DFT results

Compound, Symmetry, Case, Theory, Remark, Result
Pd2Si, P-62m, "La on Si's site, the lowest of the inequivalent sites", RPBE on r2SCAN geometries, not checked against measurements, "defect formation energy of dissolved La, chemical potentials fixed by bulk La and bulk Si 0.56 eV"
hafnium, P63/mmc, Fe_i diffusion, RPBE on r2SCAN geometries, the same calculation in r2SCAN missed its lab check, "highest transition-state energy, with the substitutional dopant as the zero of energy 0.80 eV"
adsorbed NO on the ruthenium (0001) surface already bearing 1.9 methylcyclopentadienyl groups per square nanometer, -, 1.59 nm² cell, optB88-vdW//rev-vdW-DF2, the same calculation in rev-vdW-DF2 missed its lab check on clean surfaces; the clean surface's cell may differ in width, ΔE_ads relative to the clean surface (positive = weaker adsorption) -0.18 eV
a single Ag adatom on monolayer 1T-SnS2, -, -, r2SCAN+rVV10, may depend on the cell and k-mesh, "adatom–S bond length (shortest) at the most stable site 2.54 Å; height above the topmost atom of the clean surface at the most stable adsorption site 1.45 Å; Bader charge at the most stable site 0.54 e; abs(ms) of the adatom from Hirshfeld partitioning, lowest-energy adsorption site 0.00 Bohr magnetons"
reaction [Bi(C2H3O2)(H2O)6]²⁺ ⇌ [Bi(C2H3O2)(OH)(H2O)4]⁺ + H2O + H⁺ in aqueous solution, -, "ligand, in any protonation state: acetate", LC-ωPBE-D3(BJ)/SMD//B3LYP-D4 with no outer waters and a literature proton hydration energy, the same calculation in ωB97M-V/SMD missed its lab check; the method's mean absolute error on like measurements is 4.1 log units, pKa value at 25 °C 0.7
O loss from WOCl4* to give WCl4* and O* on the Si-terminated (112) facet of tetragonal-phase WSi2 already carrying 6.4 Cl adatoms per nm², -, 1.24 nm² cell, harmonic transition-state theory on r2SCAN+rVV10//rev-vdW-DF2, "the same calculation in rev-vdW-DF2 missed its lab check on clean surfaces' barriers; the layer has a lower arrangement that the search missed; the saddle has no imaginary mode on a rigid slab; the surface itself rearranges; the layer rearranges into a higher form than its reference, and a lower one may exist; may include a further rebuilding of the surface; DFT didn't follow the whole path; the saddle is mainly another motion than the bond's breaking; may be too fast, as any rise to the separated fragments isn't counted", "log10 of the reactive sticking coefficient at 300 °C, neglecting site blocking by the layer -13.2"
amorphous In-Ga-O with In:Ga = 1:2, -, "O atom (bonded to 1 In and 2 Ga at 1.83 to 2.12 Å), defect-free, quenched sample 5", r2SCAN with semicore states, such values missed their lab check; a learned potential made the glass, NQCC C_Q for ¹⁷O 4.34 MHz
[Ce(CHO2)(H2O)7]²⁺ dissolved in water, -, "dodecahedral, doublet, ligand bound by 1 carboxyl O; ligand, in any protonation state: formate", B3LYP-D4/C-PCM with no outer waters, -, highest harmonic vibrational frequency 3840 cm⁻¹
one F atom on free-standing graphene with a four-atom hole (one C and its three neighbours) whose 6 rim atoms each carry one H, -, at its deepest site, r2SCAN+rVV10, -, distance d from the membrane midplane 1.95 Å; Bader charge q on the F atom -0.62 e; on-site magnetic moment of F within the PAW radius 0.01 Bohr magnetons; closest F···C contact distance between guest and sheet 1.45 Å; greatest distance by which a membrane atom is displaced 0.38 Å; total magnetic moment 1 Bohr magnetons
clean m-HfO2(001), -, "Co atom (bonded to 7 C, and to 2 Hf of the surface) of intact adsorbed CoCp(CO)2, coverage 0.95 per nm²", HSE06 ΔSCF on r2SCAN+rVV10 geometries, "not checked against measurements; the surface is metastable, as it has a lower form; a bond of the surface opens; less sure for a transition metal in a compound", Co 2p3/2 core-level shift relative to Co bonded to 7 C in gas-phase CpCo(CO)2 -1.24 eV
sodium chloride, Fm-3m, "in tension along [111], other stresses relaxed", r2SCAN, past the first instability in r2SCAN, lateral strain ε_lat normal to the plane containing the load axis and [1-10] at 52.5% longitudinal tensile strain 0.4 %; lateral strain ε_lat normal to the plane containing the load axis and [1-10] at 55% longitudinal tensile strain 1.1 %; lateral strain ε_lat normal to the plane containing the load axis and [1-10] at 57.5% longitudinal tensile strain 1.8 %; lateral strain ε_lat normal to the plane containing the load axis and [1-10] at 60% longitudinal tensile strain 2.7 %
"p(2×2)-O/Ir(111) (0.25 ML, fcc hollow)", -, "O atom (in Cl3OW; bonded to W) of reacted WOCl4 (split into Cl3OW (on Ir and O) and Cl (on Ir)), coverage 0.98 per nm²", r2SCAN ΔSCF on r2SCAN+rVV10 geometries, not checked against measurements; other products may be lower, "O 1s binding energy shift relative to O bonded to W in gas-phase WOCl4 (work function of the adsorbate-free surface added) -2.81 eV; O 1s BE shift, initial-state part (adsorbate-free surface WF added, reference: O bonded to W in gas-phase WOCl4) -0.29 eV; O 1s BE shift due to final-state effects, referenced to O bound to W in WOCl4 vapor (WF of the adsorbate-free surface added to the BE) -2.52 eV"
prereaction complex for the ligand exchange Mo(CH3)2F4(g) + Al(CH3)3(g) → Mo(CH3)3F3(g) + Al(CH3)2F(g), -, singlet, PW6B95-D3(BJ)//ωB97X-D3(BJ), not checked against measurements, ΔH_298 with respect to the isolated reactants -62.7 kJ/mol
clean GaAs (111)A substrate with the (2×2) surface structure, -, "reaction GaCl3(g) → GaCl2* + Cl* (dissociative adsorption; GaCl2 goes to the As atom and Cl to the Ga atom) at two bonded surface atoms (bare Ga and bare As), 1.66 nm² cell", r2SCAN+rVV10, -, "qB(reacting As, TS) -0.69 e; qB(reacting Cl, TS) -0.63 e"
amorphous In-Zn oxide (In:Zn = 1:3), -, "O atom (bonded to 2 In and 2 Zn; 2.77 Å from the defect) at interstitial H (charge -1; as a hydroxyl; nearest metals Zn at 2.3 Å, Zn at 2.5 Å, Zn at 2.7 Å, In at 2.7 Å and In at 2.7 Å)", HSE06 on r2SCAN geometries, "such values missed their lab check; a learned potential made the glass; it may ionize in a larger cell; metals trap two of the electrons, and in HSE06 such forms are almost never as stable as charge +1; the sign means little, as η is near 1", NQCC C_Q for ¹⁷O 2.98 MHz
gas-phase dissociation YCl3(NMe3) → YCl3 + NMe3, -, -, B2GP-PLYP-D3(BJ)//ωB97X-D3(BJ), not checked against measurements, "bond strength (BDE, 0 K) 1.87 eV"